{"formula": "CrV2(PO4)3", "sg": "#15", "xc": "r2SCAN+U", "modulus of elasticity in shear [GPa]": 58.0, "elastic modulus [GPa]": 155, "negative ratio of transverse to axial strain": 0.34, "crystallographic density Dx [g/cm^3]": 3.44, "B [GPa]": 159, "universal anisotropy index (5G_V/GR + KV/KR − 6)": 0.28}
{"formula": "ZnMnTe2", "sg": "#160", "xc": "r2SCAN+rVV10", "electron effective mass for density of states calculations [m₀]": 0.96, "effective density of states in the conduction band at 300 K [cm^-3]": 2.4e+19, "spacing of the two lowest conduction bands in the spin channel of the CBM [eV]": 0.14, "effective mass of a hole (m*h) [m₀]": 0.69, "DOS effective mass m*_DOS (holes) [m₀]": 1.7, "effective valence band density of states (300 K) [cm^-3]": 5.7e+19}
{"formula": "WFe4Pd", "sg": "#216", "xc": "DFT-r2SCAN", "CIELAB lightness L*": 80, "a*": 0.00, "CIELAB b*": 3, "C*ab": 3}
{"formula": "Ba2Pd5Sn3", "sg": "#72", "xc": "DFT-r2SCAN", "mean Ba Bader volume [Å³]": 25.6, "mean Pd Bader volume [Å³]": 23.1, "mean Sn Bader volume [Å³]": 22.7}
{"formula": "La2MgNi16", "sg": "#160", "xc": "DFT-r2SCAN", "μ_0M_s [T]": 0.33, "electron spin polarisation at εF [%]": -67}
{"formula": "Mn4FeRh5", "sg": "P4/mmm", "xc": "DFT-r2SCAN", "Re εr at 633 nm wavelength": -1.4, "imaginary dielectric function ε2(633 nm)": 22}
{"formula": "CsK2Pb2Br7", "sg": "#44", "xc": "r2SCAN+rVV10", "formation energy per atom [eV/atom]": -1.49}
{"formula": "CsPtSn2", "sg": "#63", "xc": "DFT-r2SCAN", "mean Cs Bader volume [Å³]": 37.6, "mean Pt Bader volume [Å³]": 28.3, "mean Sn Bader volume [Å³]": 29.9}
{"formula": "NaYSi2O6", "sg": "P21/c", "xc": "r2SCAN shifted to the HSE06 gap", "absorption threshold for vertical transitions at α = 1 μm⁻¹ [eV]": 7.01, "computed absorption onset relative to the band gap [eV]": 0.46, "absorption threshold for vertical transitions at α = 10 μm⁻¹ [eV]": 8.17, "589 nm absorption coefficient due to k-conserving transitions [per μm]": 0.00, "maximum theoretical PV efficiency for a 0.5-micrometer-thick absorber (direct absorption only) [%]": 0.0}
{"formula": "CaHf3Zr2N6", "sg": "#12", "xc": "DFT-r2SCAN", "formation energy per atom [eV/atom]": -1.89}
{"formula": "Au6Al2Sn", "sg": "#12", "xc": "DFT-r2SCAN", "gold 5d occupation number per atom": 9.7, "Au 5d-band center vs. EF (occupied states) [eV]": -4.91, "aluminum 3p occupation number per atom": 2.4, "Al 3p-band center vs. EF (occupied states) [eV]": -4.17, "tin 5s occupation number per atom": 1.7, "Sn 5s-band center vs. EF (occupied states) [eV]": -7.38}
{"formula": "YAu2Zn4", "sg": "#65", "xc": "DFT-r2SCAN", "R at λ = 450 nm [%]": 61, "R at λ = 550 nm [%]": 65, "R at λ = 633 nm [%]": 60, "R at λ = 650 nm [%]": 62}
{"formula": "AgGe2AsS6", "sg": "#15", "xc": "DFT-r2SCAN", "Vzz at the Ag nucleus [×10²¹ V/m²]": -15.3, "EFG asymmetry parameter η at the Ag site": 0.63, "Vzz at the Ge nucleus [×10²¹ V/m²]": 5.26, "EFG asymmetry parameter η at the Ge site": 0.29, "magnitude of the Ge quadrupole coupling constant [MHz]": 24.9, "highest pure quadrupole resonance frequency of germanium [MHz]": 4.12}
{"formula": "Ag2RuF6", "sg": "P4/mnc", "xc": "DFT-r2SCAN", "formation energy per atom [eV/atom]": -1.64}
{"formula": "Hf2Nb4C3S3", "sg": "#15", "xc": "DFT-r2SCAN", "computed band-gap energy [eV]": 0.00}
{"formula": "Pr3AsS5Cl2", "sg": "#9", "xc": "DFT-r2SCAN", "praseodymium 5d occupation number per atom": 1.7, "arsenic 4s occupation number per atom": 1.7, "As 4s-band center vs. VBM (occupied states) [eV]": -10.23, "arsenic 4p occupation number per atom": 2.7, "sulfur 3p occupation number per atom": 4.6, "S 3p-band center vs. VBM (occupied states) [eV]": -1.80}